First-principles data

We ran r2SCAN on crystalline SiGe (F-43m) containing 6.25 P_Ge impurities per hundred Ge sites (1.5×10²¹ cm⁻³) (ordered alloy, periodically repeated neutral dopants, lattice constants fixed at the undoped r2SCAN values, no SOC) (remark: the same calculation in HSE06 missed its lab check; the sampled k-points may miss some valleys) and found that its electron optical effective mass (undoped host, same electron concentration, jellium background) is 0.392 m_0 and its unscreened plasma frequency of the undoped host with the same number of electrons in a jellium background is 2.27 eV.

We ran r2SCAN on r2SCAN+rVV10 geometries on arsenic-doped 2H-WSe2 (P63/mmc) at a doping level of 6.7×10²⁰ atoms/cm³ (2.08% Se-site substitution) (neutral dopants periodically arranged in the layered bulk, cell fixed to the undoped r2SCAN+rVV10 one, spin-orbit interaction omitted) (remark: the same calculation in HSE06 missed its lab check; the sampled k-points may miss some valleys) and found that its hole effective mass from the plasma frequency (undoped host in jellium, same p) is 0.860 m_0 and its unscreened intraband plasma energy ħω_p of the undoped host cell charged with an equal number of holes in jellium is 1.04 eV.

We ran LAK on r2SCAN+rVV10 geometries on tantalum-doped 2H-WSe2 (P63/mmc) at a doping level of 6.7×10²⁰ atoms/cm³ (4.17% W-site substitution) (neutral dopants periodically arranged in the layered bulk, cell fixed to the undoped r2SCAN+rVV10 one, spin-orbit interaction omitted) (remark: the same calculation in HSE06 missed its lab check; the sampled k-points may miss some valleys) and found that its hole effective mass from the plasma frequency (undoped host in jellium, same p) is 0.830 m_0 and its unscreened intraband plasma energy ħω_p of the undoped host cell charged with an equal number of holes in jellium is 1.06 eV.

We ran r2SCAN on the 4H polytype of SiC (P6₃mc) with antimony substituted for 2.78% of its carbon atoms (1.3×10²¹ dopants per cm³) (periodically repeated neutral dopants, h site coordinated by 4 Si, r2SCAN lattice constants of the pristine host, site symmetry 3m, no SOC) (remark: the same calculation in HSE06 missed its lab check; another form is close in energy, and other methods may prefer it) and found that its optical effective mass for the same electron doping modeled by a rigid Fermi-level shift in the undoped host is 0.443 m_0 and its unscreened intraband plasma energy ħω_p of the dopant-free host with the Fermi level rigidly shifted to the same electron density is 2.04 eV.